With r²SCAN, we obtain for Rb₅AgO₂Te (P4/mmm) a theoretical smallest direct gap of 1.572 eV.

With rev-vdW-DF2, we obtain for rubidium manganese antimonide (RbMnSb) (P4/nmm) (same cell size and shape as RbMnBi) a theoretical smallest direct gap of 0.746 eV.

Calculations on magnesium zinc aluminum oxide (MgZnAl₄O₈) (F4̄3m) (external pressure of 8 GPa) with GGA-PBEsol yield a theoretical smallest direct gap of 4.726 eV.

With GGA-PBEsol, we obtain for SiGeO₄ (I4̄) a theoretical smallest direct gap of 4.695 eV.